DFT results

harmonic transition-state theory on r2SCAN+rVV10//rev-vdW-DF2 run on reaction NH2* → NH* + H* on Ir(111) precovered with 7.8 NH per nm², 1.03 nm² cell (remark: the same calculation in rev-vdW-DF2 missed its lab check on clean surfaces' barriers; the barrier may be far too high, as the path may not begin at the reactant's lowest pose; the layer rearranges into a higher form than its reference, and a lower one may exist; the barrier may be too low, as DFT didn't follow the whole path) finished: log10 of the rate constant of the forward reaction in s⁻¹ at 200 °C = -4.4, log10 of the rate constant of the forward reaction in s⁻¹ at 300 °C = -1.4, log10 of the rate constant of the forward reaction in s⁻¹ at 400 °C = 0.7, log10 of the reverse rate coefficient in s⁻¹ per surface site at 300 °C, for unit coverages of the reacting species = 0.1
harmonic transition-state theory on RPBE//rev-vdW-DF2 run on elementary step Rh(CH2CHCH2)2* + O* → Rh(CH2CHCH2)(CH2CHCH)* + OH* on Rh(211) finished: log10 of the forward rate constant in s⁻¹ at 200 °C, per site at unit coverages = -0.4, log10 of the forward rate constant in s⁻¹ at 300 °C, per site at unit coverages = 2.1, log10 of the forward rate constant in s⁻¹ at 400 °C, per site at unit coverages = 3.8, log10 of the reverse rate coefficient in s⁻¹ per surface site at 300 °C, for unit coverages of the reacting species = -0.8
harmonic transition-state theory on RPBE//rev-vdW-DF2 run on elementary step MoHF4* + H* → MoF4* + H2* on Mo(110) (remark: only an estimate, as no saddle converged) finished: log10 of the forward rate constant in s⁻¹ at 200 °C, per site at unit coverages = -9.1, log10 of the forward rate constant in s⁻¹ at 300 °C, per site at unit coverages = -5.3, log10 of the forward rate constant in s⁻¹ at 400 °C, per site at unit coverages = -2.7, log10 of the reverse rate coefficient in s⁻¹ per surface site at 300 °C, for unit coverages of the reacting species = -0.9
harmonic transition-state theory on RPBE//rev-vdW-DF2 run on elementary step CH3C(CH)CC(CH)CH3* + O* → CH3C(C)CC(CH)CH3* + OH* on Ru(10-11) (remark: close to its periodic image, so may depend on the cell's size) finished: log10 of the forward rate constant in s⁻¹ at 200 °C, per site at unit coverages = -0.2, log10 of the forward rate constant in s⁻¹ at 300 °C, per site at unit coverages = 2.2, log10 of the forward rate constant in s⁻¹ at 400 °C, per site at unit coverages = 3.9, log10 of the reverse rate coefficient in s⁻¹ per surface site at 300 °C, for unit coverages of the reacting species = 4.7
harmonic transition-state theory on r2SCAN+rVV10//rev-vdW-DF2 run on surface decomposition of CH2CCHCHCHCHCHCH* to CHCHCHCHCHCHCCH* + H* on the Al termination of θ-CuAl2(001) (remark: the same calculation in rev-vdW-DF2 missed its lab check on barriers) finished: log10 of the rate constant of the forward reaction in s⁻¹ at 200 °C = -4.5, log10 of the rate constant of the forward reaction in s⁻¹ at 300 °C = -1.4, log10 of the rate constant of the forward reaction in s⁻¹ at 400 °C = 0.8, log10 of the reverse rate coefficient in s⁻¹ per surface site at 300 °C, for unit coverages of the reacting species = 2.8
harmonic transition-state theory on r2SCAN+rVV10//rev-vdW-DF2 run on reaction Zn(C2H5)(dmap)* → Zn(C2H5)* + dmap* on Cu(111), dmap: 1-dimethylamino-2-propoxide (remark: the same calculation in rev-vdW-DF2 missed its lab check on barriers; DFT didn't follow the whole path) finished: log10 of the rate constant of the forward reaction in s⁻¹ at 200 °C = 10.4, log10 of the rate constant of the forward reaction in s⁻¹ at 300 °C = 10.8, log10 of the rate constant of the forward reaction in s⁻¹ at 400 °C = 11.0, log10 of the reverse rate coefficient in s⁻¹ per surface site at 300 °C, for unit coverages of the reacting species = 7.8, log10 γ at 300 °C, γ = reaction probability per gas-surface collision = 0.0
harmonic transition-state theory on RPBE//rev-vdW-DF2 run on breakup of surface-bound SiBr2I2 into surface-bound SiBrI2 and Br fragments on (021)-oriented, Si-terminated C49 TiSi2 (crystal axes chosen so that a < c < b) (remark: the path may rise further; only an estimate, as no saddle converged; the reactant is unbound in this method, so this means little) finished: log10 of the rate constant of the forward reaction in s⁻¹ at 200 °C = 10.5, log10 of the rate constant of the forward reaction in s⁻¹ at 300 °C = 10.9, log10 of the rate constant of the forward reaction in s⁻¹ at 400 °C = 11.2
harmonic transition-state theory on optB88-vdW//rev-vdW-DF2 run on the reaction Rh(C2H5)Cl2* → Rh(C2H4)Cl2* + H* on Al/Rh-terminated RhAl(110) (remark: the same calculation in rev-vdW-DF2 missed its lab check on barriers) finished: log10 of the rate constant of the forward reaction in s⁻¹ at 200 °C = 4.9, log10 of the rate constant of the forward reaction in s⁻¹ at 300 °C = 6.4, log10 of the rate constant of the forward reaction in s⁻¹ at 400 °C = 7.4, log10 of the reverse rate coefficient in s⁻¹ per surface site at 300 °C, for unit coverages of the reacting species = 4.4
harmonic transition-state theory on r2SCAN+rVV10//rev-vdW-DF2 run on decomposition of adsorbed CHC to adsorbed CH and adsorbed atomic carbon on Co/Si-terminated CoSi(100) (remark: the same calculation in rev-vdW-DF2 missed its lab check on barriers; the slab's lower magnetic state isn't used) finished: log10 of the rate constant of the forward reaction in s⁻¹ at 200 °C = -2.9, log10 of the rate constant of the forward reaction in s⁻¹ at 300 °C = -0.2, log10 of the rate constant of the forward reaction in s⁻¹ at 400 °C = 1.7
harmonic transition-state theory on RPBE//rev-vdW-DF2 run on O atom transfer from adsorbed MoO2Br to the Si-terminated (112) surface of tetragonal MoSi2, leaving MoOBr* (remark: the surface itself rearranges) finished: log10 of the rate constant of the forward reaction in s⁻¹ at 200 °C = 0.9, log10 of the rate constant of the forward reaction in s⁻¹ at 300 °C = 3.0, log10 of the rate constant of the forward reaction in s⁻¹ at 400 °C = 4.5
harmonic transition-state theory on rev-vdW-DF2 run on TaNBr* dissociation into TaBr* and N* on the N-terminated ε-TaN(10-11) surface (remark: this method missed its lab check on barriers; the saddle has no imaginary mode on a rigid slab) finished: log10 of the rate constant of the forward reaction in s⁻¹ at 200 °C = -1.7, log10 of the rate constant of the forward reaction in s⁻¹ at 300 °C = 0.9, log10 of the rate constant of the forward reaction in s⁻¹ at 400 °C = 2.7, log10 of the reverse rate coefficient in s⁻¹ per surface site at 300 °C, for unit coverages of the reacting species = 8.8